Computed values

rhombohedral aluminum carbide (space group R-3m), substitutional Mg impurity at the Al site (site 1 of 2), 1 out of 16 | PET-OMat-S (machine-learned potential) | substitution energy: 2.43 eV
Al3PAs2 (space group Imm2), substitutional Cd impurity at the Al site (next to 2 As and 2 P), 1 out of 15 | rSCAN (remark: doubtful: it includes the strain energy of another functional's geometry) | substitution energy: 1.89 eV
CoNi2Si6 (space group P-3m1), Al substituting for Si (next to 3 Co, 1 Ni and 6 Si), 1 in 24 | PET-OMat-S (machine-learned potential) | substitution energy: -0.27 eV
breithauptite (nickel antimonide) (space group P63/mmc), substitutional Sn impurity at the Sb site, 1 out of 16 | PBEsol | substitution energy: -0.14 eV
PtIn2 (space group Fm-3m), substitutional Au impurity at the Pt site, 1 out of 8 | PBEsol | substitution energy: 0.64 eV
ordered ZnS0.6Se0.4 (space group I-4m2), substitutional Bi impurity at the Zn site (next to 4 S), 1 out of 25 | PBEsol (remark: doubtful) | substitution energy: 3.12 eV
Sr2PbTiO6 (space group P4mm), Ta substituting for Ti, 1 in 4 | PET-OMAD-S (machine-learned potential) | substitution energy: -0.23 eV
InGaBAs3 (space group P3m1), Se substituting for As (next to 3 B and 1 Ga), 1 in 12 | PBEsol (remark: doubtful: it includes the strain energy of another functional's geometry) | substitution energy: -0.03 eV
Nb6AlGa (space group Pm-3), Pb substituting for Ga, 1 in 4 | r2SCAN+rVV10 (remark: doubtful: it includes the strain energy of another functional's geometry) | substitution energy: 1.09 eV
BaHfNi4Al6 (space group P6/mmm), substitutional Co impurity at the Ni site (site 1 of 2), 1 out of 12 | PBE (remark: doubtful: it includes the strain energy of another functional's geometry) | substitution energy: 0.65 eV
sodium tetrasulfide (NaS2) (space group I-42d), substitutional P impurity at the S site (4-fold site), 1 out of 16 | PBE | substitution energy: 1.63 eV
ordered CdSe0.75S0.25 (space group P-43m), substitutional In impurity at the Cd site, 1 out of 16 | PBEsol (remark: doubtful) | substitution energy: 0.64 eV
wurtzite Si0.5Ge0.5, substitutional In impurity at the Si site, 1 out of 18 | r2SCAN (remark: doubtful: it includes the strain energy of another functional's geometry) | substitution energy: 0.77 eV
CdZn2Te3 (space group P3m1), Cu substituting for Zn (site 1 of 2), 1 in 8 | PBEsol+D3 (remark: doubtful: it includes the strain energy of another functional's geometry) | substitution energy: 1.12 eV
ThGa2 (space group P6/mmm), Y substituting for Th, 1 in 8 | MACE-MPA-0 (machine-learned potential) | substitution energy: -0.01 eV
GaAlP2 (space group R3m), Ge substituting for Al, 1 in 7 | MACE-MPA-0 (machine-learned potential) | substitution energy: 1.68 eV
ZrCoNiSi2 (space group I-4m2), substitutional Hf impurity at the Zr site, 1 out of 5 | PET-OMat-S (machine-learned potential) | substitution energy: 0.28 eV
ordered Zr0.5Ti0.5SSe (space group P3m1), substitutional Br impurity at the S site (next to 3 Ti), 1 out of 8 | r2SCAN+D3(BJ) | substitution energy: -0.20 eV
cubic Laves phase NbCr2, substitutional Mn impurity at the Cr site, 1 out of 16 | LDA (remark: doubtful: it includes the strain energy of another functional's geometry) | substitution energy: -0.20 eV
hexagonal antiperovskite NaBa3N, substitutional O impurity at the N site, 1 out of 6 | PBE+D3(BJ) (remark: doubtful: it includes the strain energy of another functional's geometry) | substitution energy: -3.29 eV
Pb2SeTe (space group P-1), Sb substituting for Se, 1 in 8 | r2SCAN+rVV10 (remark: doubtful: it includes the strain energy of another functional's geometry) | substitution energy: 1.85 eV
Na3BiO4 (space group P2/c), substitutional Li impurity at the Na site (site 3 of 3), 1 out of 12 | PET-OMat-S (machine-learned potential) | substitution energy: -0.27 eV
zinc-blende indium arsenide (space group F-43m), substitutional Mg impurity at the In site, 1 out of 16 | LDA (remark: doubtful: it includes the strain energy of another functional's geometry) | substitution energy: -0.03 eV
TiMo (space group Pm-3m), Mn substituting for Mo, 1 in 16 | MACE-MPA-0 (machine-learned potential) | substitution energy: -0.32 eV